DFT results

According to rev-vdW-DF2, Si2H6 adsorbed on Si-terminated tetragonal WSi2(112) precovered with 14.5 Si per nm² (1.24 nm² cell) (remark: the surface itself rearranges; the layer rearranges into a lower form than its reference; an adsorbed state may be short-lived; the search may have missed a lower arrangement of the layer) has a longest silicon-hydrogen bond length in the adsorbate of 1.50 angstrom and a Si–Si bond length in the adsorbate of 2.35 angstrom.